At the HSE level, ThSi2-type YSi2 (space group I41/amd) shows a calculated band gap of 0.00 eV. In the lab, YSi2 (phase not stated) shows a band gap of 0 eV (metallic, no gap). According to r²SCAN, NaZnP (space group P63/mmc) has a cell volume per atom of 19.9 Å3/atom. According to GGA-PBEsol, Au2MgPd3 (space group P-3m1, no. 164) has a bulk modulus K of 160 GPa. At the GGA-PBEsol level, Al4Ga3InP8 (space group R3m, no. 160) shows an elastic constant C13 of 43.63 GPa, an elastic constant C33 of 164.1 GPa, an elastic constant C44 of 39.80 GPa, a Poisson's ratio (Voigt–Reuss–Hill average) of 0.268, an empirical Vickers hardness estimate of 6.886 GPa and a longitudinal acoustic velocity (polycrystalline average) of 6.529 km s⁻¹.